Compound, Symmetry, System, Functional, Incompressibility [GPa]
FeCoPtNi, R3m, -, EAM (force field), 174
Cu2ZnSnSe2S2, C2, 1 + 1 superlattice, PET-MAD-S 1.6 (machine-learned potential), 66
ZnCdHg2S4, Pm, (1+1) SL, Stillinger-Weber (force field), 67
CuGaSeS, P-4, 2 + 2 superlattice, DFT-PBE, 67
CdHgZn2Se4, P3m1, (1+1) SL, PET-OMat-S (machine-learned potential), 48
ScGaAlN3, I4mm, -, PET-OMat-S (machine-learned potential), 210
ScVSi2, Pmn21, -, PET-OMAD-S (machine-learned potential), 134
MgVAs2, P63/mmc, -, PET-OMat-S (machine-learned potential), 75